Computed values

Calculations on half-Heusler NiSiTi with DFT (r2SCAN) (remark: without LO-TO splitting) yield an ω_max(Γ) of 342 1/cm. With DFT (PBE), we obtain for Al3In3Ni4 (P2/m) (under uniaxial strain of -1.2% in the [100] direction) (remark: doubtful) a total energy per atom referenced to zero strain of 1.460 meV per atom. Calculations on AlC3RuTi5 (R3m) with DFT (r2SCAN) yield a N(E) within ~0.2 eV of EF of 0.425 states/eV per atom. Calculations on Sn2GeSe6 (C2/m) (+2.4% biaxial strain in the (001) plane) with PBE+D3(BJ) yield a lattice constant a of 13.99 Å, a cell parameter along the b axis of 3.858 Å, a c of 8.726 Å, a D_calc of 5.710 g/cc, an average distance from each atom to its closest neighbor of 2.644 Å and a smallest first-neighbour distance of germanium of 2.571 Å. Calculations on CaMn3O12Pt4 (Immm) with PBE+U yield a total magnetic moment per atom of 0.25 Bohr magnetons per atom. Calculations on MnCoNi6 (C2/m) (-0.5% biaxial strain in the (001) plane) with MACE-MPA-0 (machine-learned potential) yield a total energy per atom referenced to zero strain of 0.555 meV per atom and a mean in-plane stress (negative in compression) of -1.595 GPa. Calculations on Al2Ga2N3P (P3m1) with DFT (PBE) yield a N(E) within ~0.2 eV of EF of 0.057 states/eV per atom. Calculations on B2 CdY with DFT (r2SCAN) (remark: without LO-TO splitting) yield an ω_max(Γ) of 129 1/cm.